Task: estimate the r²SCAN result for monoclinic NiLa2O5 (space group P2_1/c).
Answer: energy of formation -2.7 eV per atom

Q: What does r2SCAN+rVV10 give for trigonal ZrAl2S5 (space group P3m1)?
A: The energy of formation is -1.4 eV per atom.

Task: estimate the r²SCAN result for orthorhombic ZnHfSi2 (space group Pmma).
Answer: energy of formation -0.4 eV per atom

Task: estimate the r2SCAN+rVV10 result for LiFeSe2 (space group P42/mcm).
Answer: energy of formation -0.7 eV per atom

Task: estimate the r2SCAN+rVV10 result for tetragonal CaRbSb (space group P4/nmm).
Answer: energy of formation -1.0 eV per atom

Q: What does r²SCAN give for hexagonal AlGaTh (space group P-6m2)?
A: The energy of formation is -0.7 eV per atom.

Task: estimate the r2SCAN+rVV10 result for monoclinic Ta2NO7 (space group C2/m).
Answer: energy of formation -2.0 eV per atom

Q: What does r²SCAN give for monoclinic WVN3 (space group P2_1/c)?
A: The energy of formation is -0.8 eV per atom.

Task: estimate the r²SCAN result for orthorhombic Ga3La5Ba (space group Pmc2_1).
Answer: energy of formation -0.5 eV per atom

Task: estimate the r²SCAN result for MoFeSi (space group P-62m).
Answer: energy of formation -0.3 eV per atom

Task: estimate the r²SCAN result for trigonal Y4O5 (space group P-3m1).
Answer: energy of formation -3.5 eV per atom

Task: estimate the r²SCAN result for orthorhombic VTiScN3 (space group Imm2).
Answer: energy of formation -1.8 eV per atom

Task: estimate the r²SCAN result for spinel MgTi2S4 (space group Fd-3m).
Answer: energy of formation -1.6 eV per atom

Task: estimate the r²SCAN result for orthorhombic Hf4Sc2O11 (space group Amm2).
Answer: energy of formation -3.6 eV per atom

Task: estimate the r2SCAN+U+rVV10 result for monoclinic Fe8O15H6 (space group C2/m).
Answer: energy of formation -1.5 eV per atom

Q: What does r²SCAN give for orthorhombic WFeBa3N5 (space group Pnma)?
A: The energy of formation is -0.8 eV per atom.

Task: estimate the r²SCAN result for tetragonal Zr2SiN4 (space group P-4m2).
Answer: energy of formation -1.5 eV per atom

Q: What does r²SCAN give for trigonal GaIr3MnTa2Ge2 (space group P3m1)?
A: The energy of formation is -0.5 eV per atom.

Task: estimate the r²SCAN result for monoclinic Al2CuAgS4 (space group Pc).
Answer: energy of formation -0.9 eV per atom

Task: estimate the r²SCAN result for triclinic ZrLa3N4 (space group P-1).
Answer: energy of formation -1.6 eV per atom

Task: estimate the r2SCAN+rVV10 result for tetragonal In3ScS6 (space group I-4m2).
Answer: energy of formation -1.1 eV per atom

Q: What does r2SCAN+rVV10 give for MgGeBi2 (space group I-42d)?
A: The energy of formation is 0.1 eV per atom.

Q: What does r²SCAN give for monoclinic Ag2SiO5 (space group P2_1)?
A: The energy of formation is -1.1 eV per atom.

Task: estimate the r²SCAN result for monoclinic Fe5N (space group P2/m).
Answer: energy of formation -0.1 eV per atom

Q: What does r2SCAN+U give for trigonal SnMnLaO5 (space group P31m)?
A: The energy of formation is -2.6 eV per atom.

Task: estimate the r²SCAN result for orthorhombic Al2MgSiC3 (space group Pnma).
Answer: energy of formation -0.2 eV per atom

Q: What does r2SCAN+rVV10 give for tetragonal Ti5CuPb6O17 (space group P4mm)?
A: The energy of formation is -2.4 eV per atom.

Task: estimate the r²SCAN result for tetragonal In2IrCo3Ti2 (space group P4/nmm).
Answer: energy of formation -0.4 eV per atom

Q: What does r²SCAN give for hexagonal Li5SbSe (space group P6_3/mmc)?
A: The energy of formation is -1.0 eV per atom.

Task: estimate the r²SCAN result for triclinic TaBi3O8 (space group P-1).
Answer: energy of formation -1.7 eV per atom

Task: estimate the r2SCAN+rVV10 result for Sn2GeO4 (space group P21/c).
Answer: energy of formation -1.6 eV per atom

Q: What does r2SCAN+rVV10 give for monoclinic SnCrAuTe5 (space group P2/m)?
A: The energy of formation is -0.2 eV per atom.